First-principles data

Crystal & Space group & Case & Method & Remark & ¹⁷⁷Hf HFC principal value A_ii (lowest in magnitude) [MHz] & ¹⁷⁷Hf principal hyperfine coupling constant (middle by magnitude) [MHz] & Principal component of A(¹⁷⁷Hf) with the largest absolute value [MHz] \\
\hline
HfZrO4 & Pc & W on Hf's site next to a vacancy of Zr, polar orthorhombic phase, Hf and Zr in alternate (001) planes, charge -1, spin 1/2, about C1 symmetry, nucleus: Hf with 7 O at 2.01 to 2.29 Å, 4.18 Å from the atom with the most spin & hybrid DFT (HSE06) & this charge is never the stable one; the isotropic part lacks core polarization & 14.7 & 14.8 & 23.2 \\
hexagonal La₂O₃ & - & pair made of hafnium incorporated on the lanthanum sublattice and a missing lanthanum atom, charge +1, spin 1/2, about C1 symmetry, nucleus: Hf with 6 O at 2.09 to 2.17 Å, part of the defect, 3.99 Å from the atom with the most spin & hybrid DFT (HSE06) & a lower, rearranged state exists; the isotropic part lacks core polarization & -0.27 & -0.36 & -0.39 \\